DFT results

hexagonal LiHg3 (P63/mmc) / r²SCAN / bulk resistivity at room temperature 29.5 uOhm cm
trigonal TlLaTeO6 (P312) / r²SCAN / cell volume per atom 14.9 Å³ per atom
monoclinic Ga2GeO5 (C2/c) / HSE / theoretical E_gap 4.46 eV
trigonal BaPtC3 (P-3m1) / r²SCAN / volumetric mass density 7.06 g/cm^3 / energy above the convex hull of competing phases 178 meV per atom / crystal binding energy relative to isolated atoms 6.32 eV per atom / total density of states (TDOS) at E_F 0.23 per eV per atom